Simulation summary

The (110) surface of alpha-CsCl [Pm-3m] (5.7 Å film) was studied in PBE+D3(BJ), where its ionization potential equals 5.45 eV. Measurements on CsCl (Pm-3m) find an ionisation energy of 7.71 eV (photoelectric threshold).

A two-dimensional crystal of Bi3SbTe6 was studied in PBE, where its ionization potential equals 5.23 eV.

The (11-20) surface of CuPt-ordered GaAlAs2 [R3m] (8.1 Å film) was studied in PBE+D3(BJ), where its ionization potential equals 5.06 eV.

ZnMg2S3(11-20) surface [P-3m1] (t_film = 7.3 Å) was studied in HSE06@PBE, where its ionization potential equals 6.00 eV.

The (11-20) surface of MgCd2PAs [P3m1] (8.4 Å film) was studied in HSE06@PBE, where its ionization potential equals 4.74 eV.

Within rev-vdW-DF2, a two-dimensional crystal of InBiSnTe4 [R3m] (1-layer-thick film) (remark: doubtful) is found to have an ionization potential of 5.01 eV.

The (11-20) surface of ferroelectric LiTaO3 [R3c] (7.7 Å film) was studied in WC, where its ionization potential equals 6.87 eV.

Within PBE, B1 SrO(001) surface (t_film = 15.6 Å) is found to have an ionization potential of 3.58 eV.